DFT results

Crystal, Method, Bulk modulus K [GPa]
half-Heusler LaPdBi, rev-vdW-DF2, 75